formula & space group & system & functional & remark & result \\
\hline
bixbyite indium(III) oxide & - & (Ge_In + Mg_In) complex, charge +1, spin 1/2, on the In site with 6 O at a mean 2.18 Å and the In site with 6 O at a mean 2.19 Å, about C1 symmetry, nucleus: In with 6 O at 2.16 to 2.32 Å, 2.32 Å from the atom with the most spin & HSE06 & a lower, rearranged state exists; the isotropic part lacks core polarization & isotropic hyperfine coupling constant a_iso for ¹¹⁵In -55.5 MHz; anisotropic ¹¹⁵In hyperfine interaction constant b (A∥ = a + 2b) -2.10 MHz \\
α-cristobalite SiO₂(101) surface with 4.9 single silanol groups per nm² & - & band of the bend of OH bonded to Hf and Sn (mixed with the Sn-O stretch of OH bonded to Hf and Sn; the lower in wavenumber of 2 such; one mode per cell) at the reacting site after the step Sn-O-H* + HfCl4 → Sn-O-HfCl3* + HCl (earlier: SnCl4 binds at O-H and loses Cl as HCl, then H2O replaces the grafted group's Cl with OH, releasing HCl (three times)), 1.6 nm² cell & rev-vdW-DF2 & not checked against measurements; the product may have lower forms; less sure, as it couples to atoms that were held & IIR per cell (E ⊥ surface) 38 km/mol \\
zinc-blende Si₀.₅Ge₀.₅ & - & Ag_Si center, an ordered alloy, net spin 1 μB at charge 0 and 2 μB at charge -1 & HSE06 & the spin is unsure; such energies were too low in their lab check & vertical PL energy, conduction band electron captured by the defect at q = 0 0.51 eV; vertical photoionisation energy for electron release from charge state -1 0.68 eV; photon energy of vertical emission on hole capture at charge -1, if radiative 0.41 eV; vertical optical transition energy for hole ionization at q = 0 0.58 eV \\
gaseous BCl2(NC4H8) & - & name: dichloro(pyrrolidino)borane & G0W0@ωB97X-D3(BJ)//ωB97X-D3(BJ) & - & vertical ionization energy from occupied level 1 (counted from the HOMO, degenerate levels as one) 9.6 eV; vertical ionization energy from occupied level 2 (counted from the HOMO, degenerate levels as one) 11.2 eV; vertical ionization energy from occupied level 3 (counted from the HOMO, degenerate levels as one) 11.6 eV; vertical ionization energy from occupied level 4 (counted from the HOMO, degenerate levels as one) 11.9 eV; vertical ionization energy from occupied level 5 (counted from the HOMO, degenerate levels as one) 12.5 eV; vertical ionization energy from occupied level 6 (counted from the HOMO, degenerate levels as one) 12.7 eV \\
TiF₄(g) + 2 Si₂Cl₆(g) + 6 H₂(g) → TiSi₂(s) + 2 SiF₂(g) + 12 HCl(g) & - & - & r2SCAN+rVV10//rev-vdW-DF2 & this method missed its lab check, putting depositions too far uphill & ZPE-uncorrected reaction energy (electronic energies only) 12.03 eV; free energy change of the reaction at 200 °C, 1 bar of each gas 8.15 eV; free energy change of the reaction at 300 °C, 1 bar of each gas 7.37 eV; free energy change of the reaction at 400 °C, 1 bar of each gas 6.60 eV \\
reaction Ir(cod)(Cp)* + H* → Ir(cod)* + CpH* on Ir(211) precovered with 5.5 H per nm² & - & 1.82 nm² cell, cod: 1,5-cyclooctadiene & rev-vdW-DF2 & this method missed its lab check on clean surfaces' barriers; an adsorbate's ring lies on the surface, and has nearly left its metal; the barrier may be far too high, as the path may not begin at the reactant's lowest pose; the path may rise further; the barrier may be too low, as DFT didn't follow the whole path; only an estimate, as no saddle converged & activation barrier from reactants adsorbed at infinite separation 1.59 eV \\
gaseous cyclohexene & - & C atom (bonded to 2 H and 2 C; C-C 1.53 Å; one of 2 alike), isolated molecule & all-electron r2SCAN ΔSCF on r2SCAN+rVV10 geometries & - & C 1s binding energy shift relative to C bonded to 4 H in gas-phase CH₄ -0.42 eV \\
vitreous HfO₂ & - & reaction Hf-O + H2S → Hf-SH + H-O of one molecule with one Hf-O bond, at one 2.12 Å bond picked for a low transition state, with the attacked Hf bonded to 7 O, and the leaving O to 3 Hf at angles of 103° and 141° to the bond, with the molecule beside it, before it reacts & r2SCAN+rVV10 & a learned potential made the glass; other bonds change too & q_Bader(attacked Hf) 2.59 e; atoms-in-molecules (AIM) net charge of the leaving oxygen -1.34 e; Bader effective charge of the S atom originating from the molecule -0.38 e; net Bader charge on the transferring H 0.19 e \\
α-Al2O3 & R-3c & Hf on Al's site next to La on Al's site, in its lowest form at each charge & HSE06 & not checked against measurements & formation enthalpy change ΔHf of the defect (q = +1, EF = E_VBM) at -1.5% hydrostatic volumetric strain 694 meV; formation enthalpy change ΔHf of the defect (q = +1, EF = E_VBM) at +1.5% hydrostatic volumetric strain -673 meV; formation energy at -2% (001) biaxial strain relative to the unstrained crystal, charge state +1, Fermi level at the valence band maximum 1915 meV; formation energy at +2% (001) biaxial strain relative to the unstrained crystal, charge state +1, Fermi level at the valence band maximum -1557 meV; change in defect formation energy at -1% strain under uniaxial stress along [100] for charge state +1, most favorable orientation, Fermi level at the VBM 327 meV; change in defect formation energy at +1% strain under uniaxial stress along [100] for charge state +1, most favorable orientation, Fermi level at the VBM -281 meV \\
aluminum nitride & - & (Ga_Al + Hᵢ) complex, charge -1, Cs symmetry & r²SCAN & - & mean H–Al distance (defect H to 3 Al neighbours) 1.749 Å; total spin magnetic moment 0 μB \\
aqueous cleavage of the Si-O bond of Si(OH)3-OAl(OH)3⁻ (a cluster model of a silicate of Al) by water (helped by H3PO4) & - & 3 further explicit waters, etchant at 1 mol/L, associative path & ωB97M-V/C-PCM//B3LYP-D4 & this method missed its lab check; in ωB97M-V/SMD it lies below a neighboring minimum, so is no barrier from that side; includes the metal's uptake of water; the metal may hold too few waters; forms with a further bridge, which can be much lower, were left out & ΔG‡(TS1) vs. separated reactants (Si–O formation + H transfer, 25 °C) 49.7 kJ/mol \\
reaction ZrCl* + H* → Zr* + HCl* on Al-terminated D023-ZrAl3(110) & - & - & harmonic transition-state theory on optB88-vdW//rev-vdW-DF2 & the same calculation in rev-vdW-DF2 missed its lab check on barriers; no saddle was found on the path & log10 of the reverse rate constant in s⁻¹ at 300 °C, per site at unit coverages 13.0 \\
the gas-phase silylation Ni(Me-amd)2 + Si2H6 → Ni(Me-amd)(SiH3) + SiH3N(C(CH3)(NCH3))(CH3) & - & Me-amd: N,N'-dimethylacetamidinate & r2SCAN-D4//ωB97X-D3(BJ) & not checked against measurements; spin-contaminated; a far lower saddle may exist & enthalpy of the singlet transition state for step 1 of 2 relative to the separated reactants at 298 K 31.3 kJ/mol \\
amorphous indium gallium oxide with an atomic In:Ga ratio of 1:2 & - & O atom (bonded to 1 In and 2 Ga; 3.53 Å from the defect) at an O vacancy holding one H (charge +1; as H on metal; the missing O was bonded to 1 In and 2 Ga; nearest metals Ga at 1.9 Å, In at 2.2 Å, Ga at 2.3 Å, Ga at 3.1 Å and Ga at 3.7 Å) & HSE06 on r2SCAN geometries & such values missed their lab check; a learned potential made the glass & ¹⁷O quadrupole coupling constant (C_Q) 5.91 MHz \\
β-Ga2O3 & C2/m & Li on Ga's site next to a vacancy of O, charge +1, spin 1/2, on the Ga site with 4 O at a mean 1.84 Å and the O site with 3 Ga at a mean 1.91 Å, about C1 symmetry, nucleus: Ga with 6 O at 1.92 to 2.07 Å, 2.03 Å from the atom with the most spin & HSE06 & the isotropic part lacks core polarization & A_iso(⁶⁹Ga) -50.3 MHz; axial hyperfine coupling constant b of ⁶⁹Ga (with A∥ = a + 2b) -0.41 MHz \\
thermal ALD of rhodium on Rh(100) from (acetylacetonato)(1,5-cyclooctadiene)rhodium and O₂ & - & doses: 10 Pa for 2 s then 100 Pa for 10 s, with 5 s purges, acac: acetylacetonate, cod: 1,5-cyclooctadiene & a mean-field microkinetic model on RPBE//rev-vdW-DF2 (worse than guessing on published processes) & this model missed its lab check; the model has no sink for the precursor's carbon, so any that stays limits growth; saturation is unsure, as dense layers rebuild the surface; no growth of Rh; that may be false, as this functional puts deposition too far uphill & net areal density of Rh atoms added per cycle at 200 °C 0.019 atoms/nm²; net areal density of Rh atoms added per cycle at 300 °C 0.023 atoms/nm² \\
gallium(III) nitride & - & (Ca_Ga + Liᵢ) complex, charge +1, spin 1/2, about Cs symmetry, nucleus: Ca with 5 N at 2.17 to 2.88 Å and 1 Li at 2.47 Å, part of the defect, 2.17 Å from the atom with the most spin & HSE06 & the isotropic part lacks core polarization & ⁴³Ca Fermi-contact hyperfine constant -20.1 MHz; anisotropic ⁴³Ca hyperfine constant b (A∥ = a + 2b) -8.80 MHz \\
GaAlSb2 & P-4m2 & Ag on Al's site, an ordered alloy & HSE06 & spin-orbit coupling matters here, and is left out; may be too deep; less sure for a partly filled d or f shell & (-/2-) level relative to the valence band maximum 0.54 eV; (-/2-) level's depth below the conduction band minimum 0.55 eV \\
F-43m phase of BP with Si-for-P substitution at 3.12% of the P positions (doping level 1.3×10²¹ cm⁻³) & - & periodic array of neutral dopants, at the undoped r2SCAN lattice, no spin-orbit coupling & HSE06 on r2SCAN geometries & this method missed its lab check & calculated energy gap change of the dopant-free host with an equal number of holes in a homogeneous neutralizing background -0.018 eV; hole effective mass from the plasma frequency (undoped host in jellium, same p) 0.411 m_0; ħω_p (unscreened, undoped host with jellium background, equal hole density) 2.12 eV \\
In-Ga-Zn oxide (amorphous, 3:2:1 metal atomic ratio) & - & In atom (with a share of the trapped electrons; neighbours O at 2.18, 2.18, 2.19 and 2.37 Å; nearest metal Ga at 2.68 Å; 1.85 Å from the defect) at an O vacancy holding one H (charge -1; as H on metal; the missing O was bonded to 1 In, 2 Ga and 1 Zn; nearest metals Ga at 1.8 Å, In at 1.9 Å, Ga at 2.3 Å, Zn at 2.3 Å and Ga at 3.5 Å) & r2SCAN ΔSCF & not checked against measurements; a learned potential made the glass; metals trap two of the electrons, and in HSE06 such forms are almost never as stable as charge +1; without the cell's charged background, about 0.2 eV higher per unit of positive charge & In 3d core-level binding energy shift relative to the In average in the defect-free film -0.14 eV \\
bare (0001) surface of θ-TaN ending in an Ta layer & - & ordered monolayer of the thiol C4H10S (R-SH → RS* + ½ H2, R = butyl), 5.38 molecules per nm², 2 per cell & BEEF-vdW on rev-vdW-DF2 geometries & not checked against measurements & substrate work function before coating 5.25 eV \\
In-Ga-Zn oxide (amorphous, 5:1:3 metal atomic ratio) & - & In atom (bonded to 5 O; 3.36 Å from the defect) at an O vacancy with one H 2.5 Å away (charge -1; as H on metal; the missing O was bonded to 3 In and 1 Zn; the metals nearest to the vacant site are In at 1.6 Å, In at 1.8 Å, Zn at 2.7 Å, In at 2.7 Å and In at 3.3 Å) & r²SCAN & such values missed their lab check, which had only other elements; a learned potential made the glass; metals trap two of the electrons, and in HSE06 such forms are almost never as stable as charge +1 & ¹¹⁵In NQCC (C_Q) -183 MHz; asymmetry parameter of the nuclear quadrupole interaction 0.52 \\
amorphous indium zinc oxide with an atomic In:Zn ratio of 1:1 & - & O atom (bonded to 2 In and 2 Zn at 1.93 to 2.26 Å), defect-free, quenched sample 6 & r²SCAN & such values missed their lab check; a learned potential made the glass & ¹⁷O quadrupole coupling constant (C_Q) 2.56 MHz; asymmetry parameter of the nuclear quadrupole interaction 0.57 \\
reaction Si3H8* → SiH3SiH2* + SiH3* on Si-terminated PtSi(011) (axes b < a < c) precovered with 3.8 CH2CHCH2 per nm² & - & 1.58 nm² cell & optB88-vdW//rev-vdW-DF2 & not checked against measurements & energy change of the surface reaction, each species adsorbed on its own -1.02 eV \\